Calculated properties

| compound | system | theory | remark | result |
|---|---|---|---|---|
| Lu-substituted polar orthorhombic HfO₂ with Lu on 6.25% of cation sites and 1.56% of the O sites vacant to compensate it | (111) growth plane, -2% biaxial strain, disorder represented by a single quasi-random Hf₃₀Lu₂O₆₃ supercell | r2SCAN+rVV10 | not checked against measurements | mean static dielectric constant at fixed strain 19.8; clamped out-of-plane dielectric constant of the film (static) 20.7; direction-averaged optical permittivity 4.69; static dielectric tensor component ε11 at fixed strain, with 1 along the long axis a 17.6; ε22(0), electronic plus ionic, at fixed strain 20.8; εc at fixed strain (static, polar axis) 20.9 |
| perovskite BaTiO₃ with 2 Ba replaced by Sr and 2 Ti by Zr in a supercell of 8 formula units | 1 SQS, σ = 0, Cm, apc ≤ bpc ≤ cpc, monodomain, 0 K, clamped lattice | DFT (LDA) | the same calculation in r2SCAN+rVV10 missed its lab check; the cell is polar, so this may be a frozen ferroelectric's response; its symmetry isn't settled | orientationally averaged static dielectric constant 60.5; static dielectric constant along a 73.2; εb(0) 73.2; static permittivity εc 35.2 |
| perovskite BaZrO₃ with 1 Mg and 2 Ta both substituting for Zr per 8 formula units | lowest-energy configuration found, zero stress, SG P4/mmm, pseudocubic a ≤ b ≤ c, single-domain, 0 K, strain held fixed | r2SCAN+rVV10 with PBEsol's Born charges and ε∞ | this method missed its lab check; its symmetry isn't settled | orientationally averaged static dielectric constant 48.7; static dielectric constant along a 48.3; εb(0) 48.9; static permittivity εc 48.9 |
| (101)-oriented TiO₂/ZrO₂ superlattice in the rutile structure | 2 then 2 cation planes per repeat, cell relaxed to zero stress and then held fixed, P21/c symmetry, axes referred to ideal rutile, one domain, 0 K | r2SCAN+rVV10 with PBEsol's Born charges and ε∞ | this method missed its lab check; undoped rutile TiO2 comes out much too soft | orientationally averaged static dielectric constant 70.8; static k value (out of plane) 60.2; static dielectric constant along a 49.6; εb(0) 99.4; static permittivity εc 63.3 |
| polar Pca2₁ phase of HfO₂ with 6.25 cat.% Al and H on 3.12% of anion sites | fully relaxed Hf₃₀Al₂O₆₂H₂ supercell, one special quasi-random structure | DFT-PBEsol | - | mean static dielectric constant at fixed strain 22.5; static dielectric tensor component ε11 at fixed strain, with 1 along the long axis a 19.4; ε22(0), electronic plus ionic, at fixed strain 24.6; εc at fixed strain (static, polar axis) 23.3 |
| BaZrO₃ perovskite (1 Ga replacing Zr, 1 H interstitial, 8-f.u. cell) | minimum-energy configuration among those sampled, fully optimized, Pm symmetry, a ≤ b ≤ c in pseudocubic notation, monodomain, clamped-cell response at 0 K | r2SCAN+rVV10 with PBEsol's Born charges and ε∞ | this method missed its lab check; its symmetry isn't settled | orientationally averaged static dielectric constant 42.3; static dielectric constant along a 40.1; εb(0) 42.5; static permittivity εc 44.4 |
| Sr-doped t-ZrO₂ (P42/nmc) with 3.12% cation substitution, 1.56% charge-compensating and 1.56% uncompensated O vacancies per O site | fully relaxed Zr₃₁SrO₆₂ supercell, one special quasi-random structure | hybrid DFT (HSE06) | the same calculation in r2SCAN+rVV10 missed its lab check | mean static dielectric constant at fixed strain 61.5; lowest eigenvalue of the clamped static dielectric tensor 21.7; intermediate principal low-frequency dielectric constant at constant strain, ionic plus electronic 71.2; largest principal static εr at constant strain 91.8 |
| polar orthorhombic (Pca21) Hf0.5Zr0.5O2 with Sn on 6.25% of the cation sites | (111) film at -2% biaxial strain, one quasi-random Hf15Zr15Sn2O64 cell | DFT (r2SCAN) | not checked against measurements | mean static dielectric constant at fixed strain 22.1; clamped out-of-plane dielectric constant of the film (static) 23.3; direction-averaged optical permittivity 4.87; static dielectric tensor component ε11 at fixed strain, with 1 along the long axis a 19.2; ε22(0), electronic plus ionic, at fixed strain 23.3; εc at fixed strain (static, polar axis) 23.7 |
| polar o-HfO₂ co-doped on the cation sublattice with Si (6.25%) and Ti (6.25%) | fully relaxed Hf₂₈Si₂Ti₂O₆₄ supercell, one special quasi-random structure | DFT (LDA) | the polar phase is strongly distorted | mean static dielectric constant at fixed strain 27.4; static dielectric tensor component ε11 at fixed strain, with 1 along the long axis a 19.8; ε22(0), electronic plus ionic, at fixed strain 31.0; εc at fixed strain (static, polar axis) 31.3 |
| perovskite BaZrO₃ with 1 Ga and 1 Ta both substituting for Zr per 8 formula units | lowest-energy configuration found, zero stress, SG P4/m, pseudocubic a ≤ b ≤ c, single-domain, 0 K, strain held fixed | DFT-PBEsol | the same calculation in r2SCAN+rVV10 missed its lab check | orientationally averaged static dielectric constant 52.4; static dielectric constant along a 51.3; εb(0) 51.3; static permittivity εc 54.8 |
| rutile TiO2 with 1 Gd for Ti and 1 Ta for Ti in 16 formula units | lowest arrangement found, stress-free, space group Cm, the ideal rutile cell's axes a ≤ b, single domain at 0 K and fixed strain | r2SCAN+rVV10 with PBEsol's Born charges and ε∞ | this method missed its lab check; the rutile cell can't hold a distortion that may lower it; a very soft mode makes the permittivity uncertain along one axis; functionals disagree on how polar it is; the cell is polar, so this may be a frozen ferroelectric's response; undoped rutile TiO2 comes out much too soft | orientationally averaged static dielectric constant 282; static dielectric constant along a 279; εb(0) 279; static permittivity εc 288 |
| HfO₂:K (6.25 cat%) in the monoclinic P21/c phase with compensating V_O on 4.69% of sites | fully relaxed Hf₃₀K₂O₆₁ supercell, one special quasi-random structure | DFT (r2SCAN) | - | mean static dielectric constant at fixed strain 17.2; lowest eigenvalue of the clamped static dielectric tensor 14.9; intermediate principal low-frequency dielectric constant at constant strain, ionic plus electronic 18.4; largest principal static εr at constant strain 18.5 |
| polar orthorhombic (Pca21) HfO2 with La on 12.5% of the cation sites and compensating vacancies on 3.12% of the O sites, with the dopants filling adjacent cation planes in turn, normal to the polar phase's c axis | stress-free, Hf28La4O62 cell | DFT (r2SCAN) | the polar phase is strongly distorted | mean static dielectric constant at fixed strain 23.6; static dielectric tensor component ε11 at fixed strain, with 1 along the long axis a 22.8; ε22(0), electronic plus ionic, at fixed strain 23.9; εc at fixed strain (static, polar axis) 24.2 |
| anatase TiO2 with 1 Bi for Ti and 1 F for O in 16 formula units | lowest arrangement found, stress-free, space group P1, the ideal anatase cell's axes a ≤ b, single domain at 0 K and fixed strain | r2SCAN+rVV10 with PBEsol's Born charges and ε∞ | this method missed its lab check; functionals give different space groups; the cell is polar, so this may be a frozen ferroelectric's response | orientationally averaged static dielectric constant 47.4; static dielectric constant along a 49.2; εb(0) 64.0; static permittivity εc 29.2 |
| Sr-substituted SrZrO₃ perovskite (1 Sr replacing Zr, 1 O vacancy, 8-f.u. cell) | minimum-energy configuration among those sampled, fully optimized, P1 symmetry, a ≤ b ≤ c in pseudocubic notation, monodomain, clamped-cell response at 0 K | DFT (LDA) | the same calculation in r2SCAN+rVV10 missed its lab check; the cell is polar, so this may be a frozen ferroelectric's response | orientationally averaged static dielectric constant 30.5; static dielectric constant along a 29.1; εb(0) 32.5; static permittivity εc 30.0 |